| Compound | Symmetry | System | Functional | Remark | Result |
|---|---|---|---|---|---|
| hafnium(IV) sulfide | - | sheet | optB88-vdW | - | average in-plane Young's modulus of the sheet 80.57 N/m |
| LaNdFeO4 | I4mm | - | SevenNet-0 (machine-learned potential) | - | modulus of rigidity (Hill average) 50.93 GPa; Hill-averaged Young's modulus 135.6 GPa; single-crystal elastic constant C11 237.7 GPa; single-crystal elastic constant C12 149.6 GPa; single-crystal elastic constant C13 73.16 GPa; single-crystal elastic constant C33 180.2 GPa |
| trigonal ordered CdS₀.₅Se₀.₅ | P3m1, no. 156 | (11-20) plane strained biaxially by +0.75% | Stillinger-Weber (force field) | - | E_strain 1.099 meV atom⁻¹; half-trace of the in-plane stress tensor (compression negative) 0.885 GPa |
| monoclinic ordered Na₀.₅Li₀.₅MnSe₂ | Pm, no. 6 | - | GGA-PBE | - | average Se-site bond length (first coordination sphere) 2.660 Å |
| SnBi2Te4 | - | sheet | HSE | - | electron affinity (EA) 4.21 eV |
| MoS₅SeW₂ | - | sheet | HSE06@PBE | - | theoretical min. direct gap 2.204 eV |
| orthorhombic NbO₈Zr₃ | Pmmm, no. 47 | - | SevenNet-l3i5 (machine-learned potential) | - | atomic volume 11.2 Å3/atom |
| rhombohedral InNaS₂ | R-3m, no. 166 | (0001) plane strained biaxially by -1.2% | LDA | - | E_strain 2.549 meV atom⁻¹; half-trace of the in-plane stress tensor (compression negative) -1.715 GPa |
| ScPb2TaSe6 | Fm-3m | - | GGA-PBE | - | atomic volume 27.1 Å3/atom |
| HfMo2Se6 | P-3m1 | - | rev-vdW-DF2 | - | atomic volume 21.4 Å3/atom |
| orthorhombic PbS₄Sc₂ | Pnma, no. 62 | uniaxially strained by +3% along [001], zero transverse strain | MACE-MPA-0 (machine-learned potential) | - | E_strain 5.654 meV atom⁻¹; σ_uniaxial (tensile > 0) 2.344 GPa |
| trigonal titanium(IV) oxide | P3₂21, no. 154 | (0001) plane strained biaxially by +1.6% | PBE+D2 | - | E_strain 1.909 meV atom⁻¹; half-trace of the in-plane stress tensor (compression negative) 1.056 GPa |
| trigonal ordered Al₀.₅In₀.₅CuO₂ | P-3m1, no. 164 | (0001) plane strained biaxially by -1.6% | HSE | - | theoretical band gap 2.11 eV |
| trigonal copper aluminium ditelluride | P3m1, no. 156 | - | AM05 | - | lowest zone-center optical phonon frequency (negative if imaginary) 34.97 1/cm |
| orthorhombic CoFe₂Mn | Immm, no. 71 | - | MEAM (force field) | without LO-TO splitting | highest optical phonon frequency at Γ 309 1/cm |
| orthorhombic C₂TaZr | Pmmm, no. 47 | - | r²SCAN | - | electronic DOS in a window of about ±0.2 eV centered on the Fermi energy 0.404 states/eV per atom |